InAs in F-43m, pure shear stress on the (111) plane in the [-1-12] direction; DFT-r2SCAN; distance between the In-As neighbours that the load stretches most (at 17.5% shear strain): 2.682 Å; distance between the In-As neighbours that the load stretches most (at 21% shear strain): 2.702 Å; distance between the In-As neighbours that the load stretches most (at 24.5% shear strain): 2.727 Å; distance between the In-As neighbours that the load stretches most (at 28% shear strain): 2.755 Å; distance between the In-As neighbours that the load stretches most (at 31.5% shear strain): 2.789 Å; distance between the In-As neighbours that the load stretches most (at 35% shear strain): 2.829 Å